Simulation summary

Q: What does r2SCAN+rVV10 give for a Pb substitutional on Mo (Pb_Mo) in 2H-molybdenum(IV) sulfide in P6_3/mmc?
A: The nearest-neighbor Pb-S distance (charge state -1) is 2.57 angstrom, the Pb displacement from the ideal lattice site, charge state -1 is 0.06 angstrom, the nearest-neighbor Pb-S distance (charge state -2) is 2.57 angstrom and the Pb displacement from the ideal lattice site, charge state -2 is 0.09 angstrom.